Simulation summary

DD-PBE0 on HSE06 geometries gives Ti on Si's site next to a vacancy of C in 4H-SiC (P63mc) (4H polytype, charge +1, spin 1/2, on the hexagonal site of C and the quasi-cubic site of Si, about Cs symmetry, nucleus: C with 4 Si at 1.88 to 1.90 Å, 5.74 Å from the atom with the most spin) a ¹³C isotropic hyperfine parameter a_iso of 7.88 MHz, a b(¹³C) (where A∥ = a + 2b) of 1.28 MHz and a net unpaired spin inside the atomic Voronoi polyhedron of 0.012 electrons.